DFT results

a CoPt4Zn(110) slab (space group P4/mmm, No. 123) (7.7 Å thin film) was studied in GGA-PBEsol, where its magnetization M equals 0.45 μ_B/atom. a MgSc3Fe2(110) slab (space group P4/mmm, No. 123) (11.0 Å thin film) was studied in r2SCAN meta-GGA, where its magnetization M equals 0.48 μ_B/atom. a TaFe(110) slab (space group Pm-3m, No. 221) (4.3 Å thin film) was studied in DFT-LDA, where its magnetization M equals 0.00 μ_B/atom. Within r2SCAN meta-GGA, a (10-10) film of CoPd (about 9 Å thick ({211} on the underlying cubic axes)) is found to have a magnetization M of 1.12 μ_B/atom. Within DFT-LDA, rock-salt PuP is found to have a magnetization M of 2.41 μ_B/atom. In the lab, PuP (Fm-3m) shows a saturation moment per atom of 0.21 μB (NaCl type, magnetization). a Fe4RhPd4(100) slab (space group I4/mmm, No. 139) (7.9 Å thin film) was studied in HSE06 hybrid DFT, where its magnetization M equals 1.76 μ_B/atom. a ZrCoC(10-10) slab (space group P-62m, No. 189) (5.1 Å thin film) was studied in HSE12s, where its magnetization M equals 0.55 μ_B/atom. Tm2Au2In (space group P4/mbm) was studied in DFT-LDA, where its magnetization M equals 0.51 μ_B/atom. Within GGA-PBEsol, GdMnSb2O8 (space group P2, No. 3) is found to have a magnetization M of 0.92 μ_B/atom. Within GGA-PBEsol, a La2Cr2CSi2(100) slab (space group I4/mmm, No. 139) (6.0 Å thin film) is found to have a magnetization M of 0.26 μ_B/atom. MoCo2Al (space group Fm-3m, No. 225) was studied in PBEsol+SOC, where its magnetization M equals 0.64 μ_B/atom. Within HSE06 hybrid DFT, a MnFePdNi(11-20) slab (space group P3m1, No. 156) (6.4 Å thin film) is found to have a magnetization M of 2.02 μ_B/atom. CsRbIrClBr5 (space group Imm2, No. 44) was studied in GGA-PBEsol, where its magnetization M equals 0.11 μ_B/atom. The (110) surface of ScCo (space group Pm-3m) (8.7 Å film) was studied in HSE06 hybrid DFT (remark: doubtful), where its magnetization M equals 0.29 μ_B/atom. A (111)-cut slab of Mn3Sb (around 9 angstroms thick, outermost manganese swapped out for nickel) was studied in GGA-PBEsol, where its magnetization M equals 0.97 μ_B/atom. a Fe4Ge(110) slab (space group I4/m, No. 87) (8.7 Å thin film) was studied in HSE12s, where its magnetization M equals 2.47 μ_B/atom. Within r2SCAN meta-GGA, a Ni7Al(100) slab (space group I4/mmm, No. 139) (3.5 Å thin film) is found to have a magnetization M of 0.55 μ_B/atom. A (100) film of MnGe4Se5 (about 9 Å thick) was studied in GGA-PBEsol, where its magnetization M equals 0.50 μ_B/atom. A (100)-cut slab of Ni5Ge (around 11 angstroms thick, outermost nickel swapped out for palladium) was studied in HISS, where its magnetization M equals 0.41 μ_B/atom. a Fe2CoNi4(11-20) slab (space group R3m, No. 160) (4.9 Å thin film) was studied in GGA-PBEsol, where its magnetization M equals 1.42 μ_B/atom. Within r2SCAN meta-GGA, the (100) surface of Sc2MnGe2 (space group P4/mbm) (9.8 Å film) (remark: not the ground state) is found to have a magnetization M of 0.82 μ_B/atom. PuOF (space group P4/nmm, No. 129) was studied in GGA-PBEsol, where its magnetization M equals 1.67 μ_B/atom. a Ru2RhCo3(11-20) slab (space group P3m1, No. 156) (6.6 Å thin film) was studied in r2SCAN meta-GGA, where its magnetization M equals 1.19 μ_B/atom. Rh8Co (space group I4/mmm, No. 139) was studied in GGA-PBEsol (remark: not the ground state; doubtful), where its magnetization M equals 0.12 μ_B/atom. Cs2CuMnCl6 (space group I4/mmm, No. 139) was studied in M06-SX (remark: doubtful), where its magnetization M equals 0.40 μ_B/atom. a EuCuOSe(100) slab (space group P4/nmm, No. 129) (3.9 Å thin film) was studied in PBEsol+SOC, where its magnetization M equals 1.57 μ_B/atom. A (110)-cut slab of Mg2Sc2MnS6 (film thickness ~10 Å, plane indexed on the ordered lattice, O replacing the outermost S atoms) was studied in HSE06 hybrid DFT, where its magnetization M equals 0.45 μ_B/atom. Within HISS, CrPt5 (space group Cmmm, No. 65) is found to have a magnetization M of 0.86 μ_B/atom. Within r2SCAN+rVV10, a Ti4Ir2Co(10-11) slab (space group R-3m, No. 166) (10.9 Å thin film) (remark: doubtful: the run may have ended in a false, metastable or unconverged electronic or spin state) is found to have a magnetization M of 0.24 μ_B/atom. Co2Pt (space group Pnma, No. 62) was studied in DFT-LDA, where its magnetization M equals 1.25 μ_B/atom. A two-dimensional structure of Zr3VTe8 (space group R-3m, No. 166) (1-layer) was studied in r2SCAN meta-GGA (remark: doubtful: the cells may be in different spin or electronic states, so their differences needn't come from the stated change), where its magnetization M equals 0.14 μ_B/atom. Mn3GeC (space group I4/mcm, No. 140) was studied in HSE06 hybrid DFT (remark: doubtful), where its magnetization M equals 2.39 μ_B/atom.